Simulation summary

compound; case; theory; remark; quadrupole coupling C_Q of ¹¹⁵In [MHz]
amorphous InGaZnO4; "In atom (bonded to 5 O; 3.89 Å from the defect) at an O vacancy holding one H (charge -1; as H on metal; the missing O was bonded to 1 In, 2 Ga and 1 Zn; nearest metals Ga at 1.8 Å, Ga at 2.1 Å, In at 2.3 Å, Zn at 2.4 Å and In at 3.7 Å)"; LAK on r²SCAN geometries; "such values missed their lab check, which had only other elements; a learned potential made the glass; metals trap two of the electrons, and in HSE06 such forms are almost never as stable as charge +1"; -302